First-principles data

crystal; space group; system; functional; remark; result
W2N; I41/amd; free-standing 0.38 nm thick (101) film, 6 atomic layers, both faces W-terminated and cut 0.94 Å above the next N/W layer, 300 K, current along [010]; DFT-r2SCAN; not checked against measurements; "ballistic electrical conductance per unit width with a rigid -0.2 eV shift of the Fermi level 3.03 G₀/nm; ballistic electrical conductance per unit width with a rigid -0.1 eV shift of the Fermi level 2.83 G₀/nm; ballistic electrical conductance per unit width with a rigid +0.1 eV shift of the Fermi level 3.19 G₀/nm; ballistic electrical conductance per unit width with a rigid +0.2 eV shift of the Fermi level 3.26 G₀/nm"
c-BN; -; interstitial Cu atom, defect charge of +1; HSE06 (partly with r2SCAN force constants) + T-matrix; "not checked against measurements; the defect's scattering is probably a little low; a charged defect's resonance can depend on the cell's size; from a small supercell, whose images affect the defect strongly"; lowest phonon resonance frequency (sharp or broad resonance) in the scattering phase shifts 2.1 THz
a-GaZnO (Ga:Zn = 1:1); -; "Ga atom (bonded to 4 O; 3.80 Å from the defect) at interstitial H (charge -1; as a hydroxyl; nearest metals Zn at 2.3 Å, Zn at 2.4 Å, Ga at 2.6 Å, Zn at 2.9 Å and Ga at 2.9 Å)"; DFT-r2SCAN; "not checked against measurements; a learned potential made the glass; metals trap two of the electrons; includes a lasting rearrangement of the glass; without the cell's charged background, about 0.2 eV higher per unit of positive charge; with the core hole its sign may differ"; "initial-state ΔBE(Ga 1s) vs. the Ga mean in the defect-free film -0.03 eV; initial-state ΔBE(Ga 1s) vs. the same atom without the defect -0.06 eV"
surface step SiClN(C(CH3)(NCH(CH3)2))(CH(CH3)2)* → Cl* + SiN(C(CH3)(NCH(CH3)2))(CH(CH3)2)* on Ni/Si-terminated NiSi (010) (cell setting b < a < c); -; -; optB88-vdW//rev-vdW-DF2; the same calculation in rev-vdW-DF2 missed its lab check; energy barrier for the surface reaction from the adsorbed initial state 0.58 eV
wurtzite AlN; -; complex formed by substitutional O on the N site and substitutional Ti on the Al site, charge 0, spin 1, about Cs symmetry, nucleus: Ti with 3 N at 2.06 to 2.14 Å and 1 O at 2.16 Å, part of the defect and with the most spin; DFT-HSE06; -; "spin density integrated over the atom's Voronoi cell 1.633 electrons; PAW-sphere s spin population of the atom 0.011 electrons; l = 1 component of the spin population in the atom's PAW sphere 0.013 electrons; d contribution to the site's PAW-sphere spin magnetisation 1.495 electrons"
non-crystalline In–Ga–Zn oxide with [In]:[Ga]:[Zn] = 4:1:1; -; "In atom (bonded to 5 O; 3.27 Å from the defect) at an O vacancy holding one H (charge +1; as H on metal; the missing O was bonded to 2 In and 1 Ga; nearest metals Ga at 1.7 Å, In at 2.4 Å, In at 2.6 Å, In at 3.3 Å and In at 3.6 Å)"; DFT-r2SCAN; "such values missed their lab check, which had only other elements; a learned potential made the glass"; "¹¹⁵In quadrupolar coupling constant C_Q -187 MHz; quadrupolar asymmetry parameter η_Q 0.45"
SiHI2 adsorbed on Si-terminated MnP-type RhSi(011) (axes b < a < c) precovered with 4.4 CH2CHCH2 per nm²; -; simulation cell of 1.58 nm² in the surface plane; optB88-vdW//rev-vdW-DF2; "the same calculation in rev-vdW-DF2 missed its lab check on clean surfaces; the layer rearranges into a higher form than its reference, and a lower one may exist"; formation energy E_f with respect to gaseous HI, SiH4 and H2 -2.17 eV
Ni_2 cluster on a 1T-PtSe2 monolayer; -; before reaction with the surface; r2SCAN+rVV10; "this method missed its lab check; rests on an intact structure that is metastable against reacting with the surface"; heaped or upright minus flat-lying energy difference 0.83 eV
Sb-substituted anatase TiO2 (I41/amd) ([Sb] = 4.6×10²⁰ cm⁻³, 1.56% of Ti sites); -; neutral dopants in a periodic supercell, undoped r2SCAN lattice parameters, without SOC; TASK on r2SCAN geometries; the same calculation in HSE06 missed its lab check; "rigid-band electron optical effective mass of the undoped host at equal carrier density 0.811 m_e; unscreened plasma frequency ħω_p (rigid-band model of the undoped host, same electron density) 0.881 eV"
otherwise clean InP(111)A-2×2; -; "reaction AsH3(g) + CH3* → AsH2* + CH4(g) (exchange with a surface group; the molecule's H atom bonds to the surface group's C atom, and the rest of the molecule stays on the surface) at a surface In atom, a neighbouring P bears H, 1.80 nm² cell"; rev-vdW-DF2//r2SCAN+rVV10; not checked against measurements; "surface reaction barrier from the adsorbed reactant, E_act 0.82 eV; relative energy of the transition state (zero = separated reactants) 0.46 eV; reverse activation barrier measured from the adsorbed final state 1.71 eV"
otherwise H-passivated (110) surface of Si; -; band of the Si-H stretch of SiH bonded to two Cl and Ge (one mode per cell) at the reacting site after the step SiHCl3(g) → SiHCl2* + Cl* (at two bonded surface atoms (bare Ge and bare Ge)), lateral cell size 1.3 nm²; r2SCAN+rVV10; the product may have lower forms; "vibrational frequency in the harmonic approximation 2253 cm⁻¹; band position with Morse anharmonic correction 2173 cm⁻¹; harmonic band position after H → D exchange 1621 cm⁻¹"
Ga2O3(010) (β phase) with a hydroxylated surface of 5.8 terminal and 5.8 bridging OH per square nanometre; -; etch step *Ga + *OH + HBr(g) → *Ga-Br + H2O(g) (HBr turning OH into H2O), periodic slab with a lateral area of 1.37 nm²; r2SCAN+rVV10; "the saddle covers only a later part of the step; charges from the smooth valence density"; "net atomic charge of the reacting O in the TS from Bader analysis -1.32 e; net atomic charge of the reacting Br in the TS from Bader analysis -0.73 e; net atomic charge of the reacting H in the TS from Bader analysis 0.69 e"
w-GaN:Lu with Lu at 33.3% of cation sites; -; (0001)-oriented film at +2% biaxial strain, single Ga32Lu16N48 special quasirandom structure; DFT-r2SCAN; not checked against measurements; thickness-mode electromechanical coupling coefficient kt² 16.4 %
a-InGaO (In:Ga = 2:1); -; O atom (neighbours In at 2.07 Å (which has 5 O), In at 2.08 Å (5 O), In at 2.24 Å (6 O)), defect-free quenched configuration #5, spectral broadening 1 eV, measured ZnO peak used as the energy calibration standard; r2SCAN with a full core hole; "not checked against measurements; a learned potential made the glass"; "X-ray absorption cross-section σ at O K-edge peak 1 of 3 0.78 Mb; maximum cross-section σ_max of O K-edge absorption peak 2 of 3 0.95 Mb; O K-edge XANES peak cross-section (peak 3 of 3) 0.49 Mb"
MoC; P-6m2; Sn impurity, Δμ_i ≤ 0 and vacancy E_f ≥ 0 as the only bounds on the rich limits, no limits from other compounds; PBEsol on r2SCAN geometries; "the same calculation in r2SCAN missed its lab check; this route is in doubt"; "Q (V_Mo mechanism, equilibrium, Mo-rich, from the most stable site) 9.08 eV; equilibrium activation energy for diffusion by the C vacancy mechanism, relative to its most stable site (Mo-rich limit) 6.57 eV; equilibrium activation energy for diffusion by the Mo vacancy mechanism, relative to its most stable site (C-rich limit) 8.63 eV; Q (V_C mechanism, equilibrium, C-rich, from the most stable site) 7.92 eV"
hexagonal La2O3; P-3m1; substitutional Fe on the La site, charge +2, spin 7/2, about Cs symmetry, nucleus: La with 8 O at 2.35 to 2.85 Å, 4.2 Å from the atom with the most spin; DFT-HSE06; "hardly checked against measurements for such a metal; the isotropic part lacks core polarization"; "smallest-magnitude principal value of the HFC tensor A(¹³⁹La) -3.25 MHz; principal ¹³⁹La hyperfine coupling of second-largest magnitude -3.45 MHz; lanthanum-139 principal hyperfine constant A_zz (largest in magnitude) -3.69 MHz"
a 2-atom Bi cluster on Rh(111); -; lowest flat-lying form; DFT-PBEsol; -; "shortest Bi-Bi distance in the cluster 3.46 Å; shortest distance to a surface Rh atom 2.64 Å; net Bader charge of the cluster 0.86 e; cluster net spin magnetic moment from Hirshfeld analysis 0.0 Bohr magnetons; binding energy of the cluster to the surface, relative to the free cluster in the same frozen geometry (positive if bound) 7.92 eV"
a free-standing (001) film of 6 cation layers cut from antipolar orthorhombic (Pbca) ZrO2; -; indexed on a 10.1 × 5.3 × 5.1 Å cell, bare, doped with 2 Gd for Zr and 1 O vacancy per 53 Å² cell, dopants in the middle layers; one-shot HSE06 on r2SCAN+rVV10 orbitals and geometries; "not checked against measurements; the doped film is only metastable; the k-mesh can miss a band edge; 4f levels left out"; "ionisation energy on the higher-vacuum-level side 7.72 eV; IE (lower-E_vac face) 7.29 eV; E_EA on the high-vacuum-level side of the film 2.65 eV; electron affinity of the surface with the lower vacuum level 2.23 eV; computed band gap E_g (counting any surface states) 5.06 eV"
HfO2; Pca21; substitutional Ti on the Hf site, charge +2, spin 1, about C1 symmetry, nucleus: Hf with 7 O at 2.09 to 2.21 Å, 2.17 Å from the atom with the most spin; DFT-HSE06; "hardly checked against measurements for such a metal; a lower, rearranged state exists; the electron may be partly the host's own; the isotropic part lacks core polarization"; "isotropic hyperfine coupling constant of ¹⁷⁷Hf -9.81 MHz; axial part (A∥ − A_iso)/2 of the ¹⁷⁷Hf hyperfine tensor -0.40 MHz"
Ge(111) whose top Ge atoms each carry one H, after 7.2 O per nm² have adsorbed; -; removal of one surface atom as GeO(g), lateral cell area of 1.25 nm²; r2SCAN+rVV10; "not checked against measurements; an upper bound"; removal energy of the most easily removed site found, with surface species providing any ligands 4.09 eV
VSi2; P6222; diffusion of interstitial He; r2SCAN+rVV10 on rescaled r2SCAN geometries; "not checked against measurements; reaching this path from the most stable site may cost more"; "E_m along [001] (no ZPE) 0.12 eV; diffusion barrier along [001] with r2SCAN zero-point correction 0.09 eV"
amorphous InGaZnO4 quenched at 3 K/ps; -; O atom (neighbours Ga at 1.89 Å (which has 5 O), Zn at 1.95 Å (4 O), In at 2.16 Å (6 O)), defect-free quenched configuration #8, spectral broadening 1 eV, measured ZnO peak used as the energy calibration standard; r2SCAN with half a core hole; "such values missed their lab check; a learned potential made the glass"; "photon energy at which the O K-edge absorption cross section first reaches 0.25 Mb 531.91 eV; E_centroid (O K-edge XAS, 528–548 eV) 539.01 eV; oxygen K-edge absorption peak energy (1st of 3 peaks) 533.9 eV; absorption peak position E_peak at the O K edge (peak 2 of 3) 537.4 eV; energy position of peak 3 of 3 in the O K-edge absorption spectrum 546.4 eV"
4H-SiC(0001) slab whose top Si atoms each carry one OH; -; ordered monolayer of the silanetriol C4H12O3Si (O-H* + R-Si(OH)3 → O-Si(OH)2R* + H2O, R = butyl); r2SCAN+rVV10 on rev-vdW-DF2 geometries; "this kind of calculation missed its lab check; on the hexagonally stacked one of this polytype's two terraces; the silanes aren't cross-linked"; packing density with the lowest energy per molecule among 3.49, 4.07 and 4.88 3.49 molecules/nm²
ordered In0.125Al0.875N; Cm; substitutional Pb on the Al site, chemically ordered alloy, 2a site, 4 N neighbors, mean bond length 1.91 Å; DFT-HSE06; -; "r_min(Pb–N), charge state q = +1 2.11 Å; Δr(Pb) from the lattice site, q = +1 0.01 Å; r_min(Pb–N), charge state q = 0 2.19 Å; Δr(Pb) from the lattice site, q = 0 0.06 Å; r_min(Pb–N), charge state q = -1 2.27 Å; Δr(Pb) from the lattice site, q = -1 0.14 Å"